Calculated properties

| compound | space group | system | functional | z_max − z_min of the non-H nuclei in the slab [Å] | closest contact distance among atoms other than hydrogen [Å] |
|---|---|---|---|---|---|
| Ge | P42/mnm | (110) surface, 9.2 Å film, hydrogen-capped | HSE06 | 7.803 | 2.443 |
| SiGe | Cm | (010) surface, 3.9 Å film, hydrogen-capped | r²SCAN | 1.931 | 2.338 |
| monoclinic Ge₂Si (0 0 1) | P2₁ | 11.7-Å-thick slab passivated with hydrogen | HSE06 | 10.76 | 2.370 |